First-principles data

transition-state theory on rev-vdW-DF2//r²SCAN+rVV10 (no better than guessing on published processes) predicts that the initial uptake of bis(cyclopentadienyl)nickel with no inhibitor on H-terminated Si(100)-(2×1) (one H per dimer atom) vs. a-SiO2 (4.1 OH/nm²) (under 10 Pa of precursor) (remark: this method missed its lab check on sticking probabilities; first steps on ideal surfaces, not a film's selectivity; one patch of a glass that a learned potential made; the slab has a lower form; this approach missed its lab check on selectivity) has a log10(uptake rate on H-terminated Si / uptake rate on SiO2) at 150 °C of -1.8, a log10(uptake rate on H-terminated Si / uptake rate on SiO2) at 250 °C of -1.6 and a log10(uptake rate on H-terminated Si / uptake rate on SiO2) at 350 °C of -1.5.